{"compound": "ordered LuSe0.75S0.25", "space_group": "Pm-3m, cubic", "method": "DFT-LDA", "remark": "doubtful: it includes the strain energy of another functional's geometry", "enthalpy of mixing ΔH_mix from the Fm-3m end members LuS and LuSe [meV atom⁻¹]": 21.01}